First-principles data

ErMoO4F (space group P21/c), Er vacancy by HSE06 hybrid DFT (remark: 4f levels left out) => ε(+2/+1) − Ev 0.59 eV, Ec − ε(+2/+1) 4.65 eV, ε(+1/−1) − Ev 1.87 eV, Ec − ε(+1/−1) 3.37 eV, ε(−1/−3) − Ev 2.10 eV, Ec − ε(−1/−3) 3.14 eV
UO2(OH)2(111) (space group No. 64), outermost layer H, subsurface O, from the bulk band edges by r2SCAN+rVV10 => electron affinity (EA) 4.80 eV
Ta3N5(001) (space group No. 63), outermost layer half a layer of TaN, subsurface N, from the bulk band edges by HSE06 hybrid DFT => electron affinity (EA) 3.59 eV
fcc Rh (space group No. 225), migration of the Mn_{Rh}–V_{Rh} pair by r2SCAN meta-GGA => migration barrier for 3D percolation 1.79 eV, maximum E_saddle among steps that move the dopant 0.96 eV, activation energy for diffusion (Ea) 3.60 eV, energy of vacancy formation 1.81 eV, solute–vacancy pair binding energy (negative = repulsive) 0.00 eV